DFT results

At the RPBE on rescaled r2SCAN geometries level, H trapped at a vacancy in Ti (P63/mmc) (remark: not checked against measurements) shows a log₁₀ c_v for 50% H trapping at 100 °C (c_v in vacancies per host atom) of -3.9, a log₁₀ c_v for 50% H trapping at 400 °C (c_v in vacancies per host atom) of -2.4 and a log₁₀ c_v for 50% H trapping at 800 °C (c_v in vacancies per host atom) of -1.7.
At the DFT (r2SCAN) level, an O atom (bonded to 4 Zn; 3.64 Å from the defect) at an O vacancy holding one H (charge +1; as H on metal; the missing O was bonded to 1 Ga and 2 Zn; nearest metals Zn at 1.9 Å, Ga at 1.9 Å, Zn at 2.3 Å, Zn at 3.5 Å and In at 3.6 Å) in amorphous mixed oxide of indium, gallium and zinc in the atomic proportions 1:1:4 (remark: such values missed their lab check; a learned potential made the glass; the sign means little, as η is near 1) shows a ¹⁷O quadrupolar coupling constant C_Q of 2.18 MHz and a quadrupole asymmetry parameter η of 0.95.
At the DFT (r2SCAN) level, a Zn atom (bonded to 3 O and 1 H; to 4 O without the defect; 1.68 Å from the defect) at an O vacancy holding one H (charge +1; as H on metal; the missing O was bonded to 1 In and 3 Zn; nearest metals Zn at 1.9 Å, Zn at 1.9 Å, Zn at 2.5 Å, In at 2.7 Å and In at 3.3 Å) in a-InZnO (In:Zn = 1:3) (remark: such values missed their lab check; a learned potential made the glass; the structure isn't a minimum in HSE06) shows a QCC C_Q for Zn-67 of 15.8 MHz and a quadrupole asymmetry parameter η of 0.50.
At the harmonic transition-state theory on optB88-vdW//rev-vdW-DF2 level, Al(C2H5)3Cl* + NiCl* → Al(C2H5)2Cl* + Ni(C2H5)Cl* on NiAl(110) (Al/Ni termination) (remark: the same calculation in rev-vdW-DF2 missed its lab check on barriers; only an estimate, as no saddle converged) shows a log10 k_fwd (s⁻¹ per site, unit coverages) at 200 °C of 12.4, a log10 k_fwd (s⁻¹ per site, unit coverages) at 300 °C of 12.6, a log10 k_fwd (s⁻¹ per site, unit coverages) at 400 °C of 12.7 and a log10 k_b (s⁻¹ per site, unit coverages) at 300 °C of 4.6.
According to LAK on r2SCAN geometries, a Ga atom (bonded to 4 O at 1.83 to 1.88 Å) (the higher in coupling of 2 such) in a-InGaO (In:Ga = 1:1) (non-defective cell, melt-quench realization 4) (remark: such values missed their lab check; a learned potential made the glass) has a nuclear quadrupole coupling constant C_Q of ⁷¹Ga of 17.8 MHz.
At the DFT (r2SCAN) level, a Ga atom (bonded to 4 O; 2.88 Å from the defect) at interstitial H (charge +1; as a hydroxyl; nearest metals Zn at 2.4 Å, Zn at 2.5 Å, Zn at 2.7 Å, Ga at 2.9 Å and In at 2.9 Å) in amorphous mixed oxide of indium, gallium and zinc in the atomic proportions 1:3:6 (remark: not checked against measurements; a learned potential made the glass; without the cell's charged background, about 0.2 eV higher per unit of positive charge; with the core hole its sign may differ) shows a Ga 1s BE shift (initial state only) vs. mean Ga BE of the defect-free film of -0.06 eV and a Ga 1s binding energy shift in the initial-state approximation, relative to the same atom without the defect of 0.12 eV.
At the DFT (r2SCAN) level, an O vacancy near the interface of amorphous SiO2 on amorphous InGaZnO4 (model 2) (1.3 Å into the amorphous InGaZnO4 from interface 2, total charge +2, reaction: H in the O vacancy + H on a nearby anion → the vacancy + H2) (remark: one path at one site in one model; the reactants have a lower arrangement; only H's modes are counted, with one too many at the saddle; not checked against measurements) shows a ΔE_ZPE‡ (forward, H) of -0.099 eV, a ZPE(TS) − ZPE(initial state), D isotope of -0.070 eV, a ΔE_ZPE,rev (H) of -0.046 eV, a zero-point contribution to the barrier of the back reaction with deuterium of -0.032 eV, a ZPE correction to the reaction energy (H) of -0.053 eV and a ZPE correction to the reaction energy (D) of -0.038 eV.
At the ωB97X-D3(BJ) level, gaseous SrCl2 (name: strontium dichloride) shows a harmonic vibrational frequency of mode 1 of 3 (ascending order) of 24 cm⁻¹, a harmonic vibrational frequency of mode 2 of 3 (ascending order) of 282 cm⁻¹ and a harmonic vibrational frequency of mode 3 of 3 (ascending order) of 331 cm⁻¹.
According to PBE0-D3(BJ)/SMD//B3LYP-D4, Si–O bond cleavage in Si(OH)3-OTi(OH)3 (titanium silicate cluster model) by OH⁻ in aqueous solution (3 additional explicit water molecules, 1 M etchant, associative mechanism) (remark: this method missed its lab check; the change with temperature is unreliable; the metal has fewer neighbors than in many solids, so may react far more easily than its film; the metal may hold too few waters; forms with a further bridge, which can be much lower, were left out) has a log10 of the per-bond transition state theory rate in s⁻¹ at 80 °C in 1 M etchant of 1.0.
According to scalar-relativistic r2SCAN, the H–He pair (neutral atoms, isolated) (lowest state found, E(AB) − E(A) − E(B)) (remark: not checked against measurements) has an interatomic potential at 1.2 Å of 1.015 eV, an interatomic potential at 1.3 Å of 0.754 eV, an interatomic potential at 1.4 Å of 0.558 eV, an interatomic potential at 1.5 Å of 0.411 eV, an interatomic potential at 1.6 Å of 0.301 eV and an interatomic potential at 1.8 Å of 0.158 eV.
According to rev-vdW-DF2, an ordered monolayer of the thiol C4H10S (R-SH → RS* + H*, R = butyl, H* on a surface anion) on adsorbate-free anatase TiO2(101) (remark: not checked against measurements; a small difference, which magnifies errors; at one density or more, protons moved, so the layer isn't quite the equation's product) has a reaction energy per additional molecule as coverage goes from 2.58 to 3.45 nm⁻² (negative if favourable) of -0.7 eV and a reaction energy per additional molecule as coverage goes from 3.45 to 5.17 nm⁻² (negative if favourable) of -1.0 eV.
At the r2SCAN+rVV10 level, a pseudomorphic Zn film on the bare TiC(100) surface (2 monolayers) shows a surface work function of 4.20 eV, a minimum first-layer–substrate C distance of 2.03 Å, a q_Bader per atom (first layer) of 0.11 e and a layer-resolved Hirshfeld spin moment per atom of the top layer, absolute value of 0.00 Bohr magnetons.
According to DFT-PBEsol, LaRh3 (R-3m) (r2SCAN structure) has an average Fermi velocity of 2.97 ×10⁵ m/s.
At the r2SCAN+rVV10 level, a surface O atom (bonded to H and 2 Al, and to Hf of the adsorbate; donating an H bond to O; 1.5 Å below the adsorbate-free surface's top heavy atom) beside intact adsorbed Hf(OMe)4 on amorphous Al2O3 with 7.2 OH per nm² (coverage 0.90 per nm²) (remark: one small patch, and a learned potential made the glass; the surface is metastable, as it has a lower form; partly dissociated, with a bond stretched by over 18%; a bond of the surface opens) shows a r(O-H) of 0.99 Å, a smallest bonded O–Al distance of 1.83 Å, a length of the longest oxygen–aluminum bond of 1.93 Å, an O(surface)-Hf(adsorbate) bond distance of 2.26 Å and a H···O distance of the donated hydrogen bond of 1.79 Å.
According to HSE06 on r2SCAN+rVV10 geometries, the 180° domain wall on the (10-10) plane in wurtzite AlN (IDB* boundary on {10-10}, +3% equibiaxial strain ⊥ c) (remark: not checked against measurements; small changes of the gap are unreliable) has a calculated bandgap energy (of a single domain, on the supercell's k-mesh) of 4.99 eV, a calculated bandgap energy (with the walls, on the supercell's k-mesh) of 4.89 eV, a VBM position relative to the single-domain VBM of 0.07 eV and a CBM relative to the single-domain CBM of -0.03 eV.
According to ωB97M-V/SMD//B3LYP-D4 with no outer waters, the aqueous equilibrium [ScF5(H2O)]²⁻ + F⁻ ⇌ [ScF6]³⁻ + H2O (remark: this method missed its lab check; the method's mean absolute error on like measurements is 8.1 log units) has a log10 of the complex formation constant at 25 °C of 7.6 and a standard reaction Gibbs energy at 25 °C of -43.3 kJ mol⁻¹.
According to ωB97X-D3(BJ), the saddle point for HfI4 + Si(NH2)(OSiH3)3 → Hf(NHSi(OSiH3)3)I3 + HI on the gas-phase potential energy surface (singlet path; second reactant: a molecular model of an amino group on oxide; surface modeled: silicon oxynitride) (remark: another of the model's groups binds in the highest saddle, which may lie too low) has an imaginary frequency magnitude of 415 cm⁻¹, a length of the additional Hf-O bond between the two reactants of 2.28 Å, a MBO(Hf–O) for the additional bond between reactants 1 and 2 of 0.35 and a total Hirshfeld charge of the reactant 1 fragment of 0.06 e.
According to HSE06 ΔSCF on r2SCAN geometries, a Ga atom (with a share of the trapped electrons; neighbours O at 1.92, 1.98, 2.00 and 2.05 Å; nearest metal Ga at 2.63 Å; 1.58 Å from the defect) at an O vacancy (charge 0; the missing O was bonded to 3 Ga; nearest metals Ga at 1.5 Å, Ga at 1.6 Å, Ga at 2.5 Å, Ga at 3.3 Å and Ga at 3.3 Å) in Ga2O3 in the amorphous state (remark: not checked against measurements; a learned potential made the glass) has a Ga 2p chemical shift in binding energy, referenced to the average of all Ga sites in the defect-free film of -0.46 eV.
According to harmonic transition-state theory on r2SCAN+rVV10//rev-vdW-DF2, the reaction HBr* → Br* + H* on W(110) (remark: the same calculation in rev-vdW-DF2 missed its lab check on barriers; the saddle is mainly another motion than the bond's breaking) has a log10(k_f/s⁻¹) at 200 °C of 12.5, a log10(k_f/s⁻¹) at 300 °C of 12.5, a log10(k_f/s⁻¹) at 400 °C of 12.4, a log10 k_b (s⁻¹ per site, unit coverages) at 300 °C of -10.8 and a common logarithm of the reaction probability per molecule striking the surface from the gas at 300 °C of 0.0.
According to scalar-relativistic r2SCAN, an isolated pair of neutral Nb and Pd atoms (lowest electronic state found) has a HOMO level at 2.2 Å separation of -3.96 eV.
At the HSE06+rVV10 on r2SCAN+rVV10 geometries level, single Fe atom on freestanding pristine monolayer PtS2 in the 1T phase (remark: not checked against measurements; a trap on the path costs more to leave; assumes that the spin changes freely) shows a permeation barrier across the sheet, referenced to the landing site of 1.04 eV.
At the DFT (r2SCAN) level, an In atom (bonded to 6 O; 2.73 Å from the defect) at interstitial H (charge -1; as a hydroxyl; nearest metals Zn at 2.4 Å, Zn at 2.6 Å, In at 2.7 Å, In at 2.7 Å and Zn at 2.8 Å) in amorphous mixed oxide of indium, gallium and zinc in the atomic proportions 2:1:3 (remark: such values missed their lab check, which had only other elements; a learned potential made the glass; it may ionize in a larger cell; metals trap two of the electrons, and in HSE06 such forms are almost never as stable as charge +1; includes a lasting rearrangement of the glass) shows a ¹¹⁵In quadrupole coupling C_Q (eQV_zz/h) of -301 MHz and a quadrupole asymmetry parameter η of 0.42.
At the DFT-PBEsol level, a single Cu adatom on Mo(110) with 0.25 ML Ru substituted into the top layer (remark: the same calculation in r2SCAN+rVV10 missed its lab check on metal adatoms; the added element's arrangement is assumed) shows an E_b of the adatom relative to the free atom (negative = bound) of -3.787 eV.
According to r2SCAN+rVV10, W_4 cluster on clean Si-Co-Si-trilayer-terminated CoSi2(111) (most stable three-dimensional or standing geometry) has a min. d(W–W), intracluster of 2.47 Å, a shortest distance to a surface Si atom of 2.48 Å, a Σq_Bader over the cluster atoms of 1.47 e, a sum of the Hirshfeld spin moments of the cluster atoms of 0.0 Bohr magnetons and an adhesion energy of the cluster to the support, without cluster relaxation energy (positive = attractive) of 17.37 eV.
According to DFT-PBEsol, monoclinic (P21/c) ZrO2 with Al on 6.25% of the cation sites and Ta on 6.25% of the cation sites (clamped to the polar phase's (001) plane at 0% biaxial strain, in its own lowest orientation, one quasi-random Zr28Al2Ta2O64 cell) (remark: not checked against measurements) has a minimum pseudocubic lattice parameter of 5.012 Å, a median of the three pseudocubic lattice parameters of 5.257 Å and a longest cell edge in the pseudocubic setting of 5.260 Å.
According to r2SCAN-D4//ωB97X-D3(BJ), the gas-phase dissociative electron attachment e⁻ + InMe2(SMe) → InMe2⁻ + SMe (remark: not checked against measurements) has a 0 K thermochemical limit for the reaction of 1.83 eV.
At the rev-vdW-DF2 level, Ti in place of one Ni atom 4.4 Å below the Ni-terminated δ-Ni2Si(100) surface (axes b < a < c) shows a Ti z-coordinate relative to the top atoms of the clean slab (positive towards vacuum) of -4.20 Å, an off-site relaxation distance of titanium of 0.20 Å, a distance from the titanium atom to its nearest nickel neighbor of 2.52 Å, a distance from the titanium atom to its nearest silicon neighbor of 2.55 Å, a partial charge on Ti from Bader analysis of 1.23 e and a maximal displacement magnitude among host atoms of 0.31 Å.
According to HSE06 + Boltzmann transport with a constant relaxation time, Ca2Ge2Sn (P4/mbm) (structure optimized with r2SCAN) (remark: the same calculation in r2SCAN missed its lab check on Hall coefficients for a constant mean free path) has a normal Hall coefficient at 295 K (low field along a, negative for n-type conduction) of -0.570 ×10⁻¹⁰ m³/C, a R_H (ordinary, B → 0, B ∥ c, T = 295 K, negative if electron-like) of 5.42 ×10⁻¹⁰ m³/C and an ordinary R_H at 295 K (low-field limit, directional average, negative if electron-like) of 1.43 ×10⁻¹⁰ m³/C.
At the hybrid DFT (HSE06) level, an O vacancy (charge +1; the missing O was bonded to 1 In, 1 Ga and 2 Zn; nearest metals Ga at 1.8 Å, In at 2.0 Å, Zn at 2.6 Å, Zn at 2.8 Å and Zn at 2.9 Å) in amorphous mixed oxide of indium, gallium and zinc in the atomic proportions 3:1:2 (remark: not checked against measurements; a learned potential made the glass; the structure isn't a minimum in HSE06) shows a ΔE vs. the mean of the q+1 and q−1 charge states (state q never stable if ΔE > 0) of 0.96 eV.
At the HSE06 ΔSCF on r2SCAN geometries level, a Zn atom (neighbours O at 1.86, 1.87 and 1.94 Å; nearest metal Zn at 3.07 Å; 2.03 Å from the defect) at an O vacancy (charge +2; the missing O was bonded to 1 In and 3 Zn; nearest metals In at 2.0 Å, Zn at 2.0 Å, Zn at 2.3 Å, Zn at 3.1 Å and Zn at 3.2 Å) in InGaZnO4 (amorphous, low density, 4.75 g/cm³) (remark: not checked against measurements; a learned potential made the glass; without the cell's charged background, about 0.2 eV higher per unit of positive charge) shows a Zn 2p chemical shift in binding energy, referenced to the average of all Zn sites in the defect-free film of 0.72 eV.
According to DFT-PBEsol, a 5-atom Ta cluster on Cu(111) (unreacted with the surface) (remark: the same calculation in r2SCAN+rVV10 missed its lab check) has an energy of the heaped or upright form less the flat-lying form of -0.24 eV.
At the ωB97M-V//r2SCAN+rVV10 level, the reaction Sc(HCOO)* + HCOOH(g) → Sc(HCOO)2* + H* (on O) at a top Sc atom (originally bonded to 5 O) on clean (111) surface of bixbyite Sc2O3 (surface area of 1.67 nm² per cell) (remark: not checked against measurements; a state may be metastable) shows an energy of reaction for ligand uptake of -1.51 eV.